Computed values

Within r2SCAN with semicore states, an O atom (bonded to 2 Ga and 1 Zn at 1.86 to 1.97 Å) in amorphous InGaZnO4 of low density (4.75 g/cm³) (defect-free, quenched sample 1) (remark: such values missed their lab check; a learned potential made the glass) is found to have a nuclear quadrupole coupling constant C_Q of ¹⁷O of 5.04 MHz. Within RPBE at r2SCAN's lattice, interstitial H in diamond cubic Si (space group Fd-3m) (charge +1, D3d symmetry, local vibrational mode: the only one, an asymmetric Si-H-Si stretch) (remark: rough, as the stretch pulls hard on its neighbours) is found to have a vibrational wavenumber in the harmonic approximation using a cell with 64 sites and a single k point of 2090 cm-1. Within r2SCAN ΔSCF on r2SCAN+rVV10 geometries, a surface W atom (bonded to 10 W, and to O and C of the adsorbate; 0.1 Å above the adsorbate-free surface's top heavy atom) beside intact adsorbed CO on W(110) (clean surface) (at a coverage of 0.88/nm²) (remark: its lab check passed, but had no case like this) is found to have a W 4f7/2 BE (vs. E$_F$, one-point calibration to experiment) of 31.41 eV, a tungsten 4f7/2 core-electron binding energy shift (ΔCEBE) from the same level in the substrate of 0.02 eV, a W 4f7/2 BE shift from the substrate line (initial-state part only) of 0.18 eV and a W 4f7/2 XPS shift due to final-state effects, measured from the substrate's own peak of -0.16 eV. The reaction O-H* + Hf(NMe2)4 → O-Hf(NMe2)3* + HNMe2 (Hf(NMe2)4 = tetrakis(dimethylamido)hafnium) at a full inhibitor layer of dichlorodimethylsilane (bound by SiMe2Cl2 + H* → SiC2H6Cl* + HCl; 2.8 per nm²) on non-crystalline SiO$_2$ with 4.1 surface OH groups per square nanometer (1.45 nm² of surface per supercell) was studied in HSE06-D3(BJ)//r2SCAN+rVV10 (remark: not checked against measurements; one patch of a glass that a learned potential made; the slab has a lower form), where its energy of the adsorbed products relative to the separated reactants equals -1.22 eV and its ΔE$_r$ for non-interacting reactants going to non-interacting products equals -0.96 eV. MoO$_2$–acac bond cleavage in MoO$_2$(acac)*, leaving MoO$_2$* and acac*, on Mo(110) (acac: acetylacetonate) was studied in rev-vdW-DF2 (remark: this method puts whole depositions too far uphill), where its energy of reaction with all species adsorbed separately equals -0.36 eV. Within ωB97X-D3(BJ), the transition state of the gas-phase ligand exchange Si(CH3)3(N(CH3)2) + Si2H6 → SiH(CH3)2(N(CH3)2) + CH3SiH2SiH3 (on the singlet potential energy surface) is found to have an absolute value of the imaginary frequency of 419 cm-1, a Si-Si bond length, additional bond between the reaction partners of 2.66 Å, a Si–Si Mayer bond order (additional bond between the reactants) of 0.28 and a sum of Hirshfeld charges on the atoms of the first reactant of 0.15 e. Within rev-vdW-DF2, the surface reaction SiI$_2$CH$_2$CHCH$_2$_ads → SiICH$_2$CHCH$_2$_ads + I_ads on NiSi(010) terminated by both Ni and Si atoms (axis convention b < a < c) is found to have a silicon-iodine distance in the activated complex (bond being broken) of 2.77 Å, a magnitude of the TS imaginary frequency with the slab atoms held fixed of 7 cm-1, a net Bader charge of the adsorbate at the transition state of -1.15 e and a ΔZPE‡ (forward) of 0.00 eV. an SnS-type monolayer of GeSe (in a form with the polar displacement along the diagonal, on its own relaxed lattice) was studied in LDA (remark: not checked against measurements), where its energy difference ΔE relative to the polar phase equals 5.93 meV per 4-atom cell. The reaction O-H* + HfCp2Me2 → O-Hf(C5H5)2Me* + CH4 (HfCp2Me2 = bis(cyclopentadienyl)dimethylhafnium) at a full inhibitor layer of aniline (bound by aniline + OH* → C6H6N* + H2O; 4.2 per nm²) on non-crystalline HfO$_2$ with 6.7 surface OH groups per square nanometer (1.19 nm² of surface per supercell) was studied in HSE06-D3(BJ)//r2SCAN+rVV10 (remark: not checked against measurements; from a constrained structure, not a true saddle; one patch of a glass that a learned potential made), where its saddle-point energy relative to the isolated reactants equals 5.23 eV, its surface reaction barrier starting from the adsorbed state equals 5.94 eV and its E$_{TS}$(inhibited) − E$_{TS}$(uninhibited), each at its best site equals 5.70 eV. An As atom (bonded to 3 H, and to Ru of the surface) of intact adsorbed AsH3 on Ru(0001) surface with a 1/4 ML p(2×2) oxygen adlayer in hcp hollow sites (at a coverage of 0.99/nm²) was studied in PBEsol ΔSCF on r2SCAN+rVV10 geometries (remark: its lab check passed, but had no case like this; its calibration, in a metal, may not carry over; at best metastable, as a reacted form is lower), where its As 3d5/2 BE (vs. E$_F$, one-point calibration to experiment) equals 42.28 eV. Within harmonic transition-state theory on optB88-vdW//rev-vdW-DF2, Ta(NH$_3$)Cl$_4$* → Ta(NH$_2$)Cl$_4$* + H* on the N-terminated ε-TaN(10$\bar{1}$1) surface (remark: the same calculation in rev-vdW-DF2 missed its lab check on barriers; a bond is so stretched that an adsorbate may be little more than its pieces) is found to have a log10(k$_{rev}$/s⁻¹) at 300 °C, per site at unit coverages of -4.2. Within r2SCAN+rVV10, a regular Ga-O bond near the interface of amorphous Al2O3 on β-Ga2O3(-201) (1.8 Å into the β-Ga2O3 from interface 1, total charge 0, reaction: Ga-O + H2 → Ga-H + H-O) (remark: one path at one site in one model; an end point may not be fully relaxed; the reactants have a lower arrangement; not checked against measurements) is found to have an activation barrier in the forward direction of 1.16 eV.